With hybrid DFT (HSE06), we obtain for Ba3SnO4 (space group P21/c) a theoretical band-gap energy of 3.44 eV.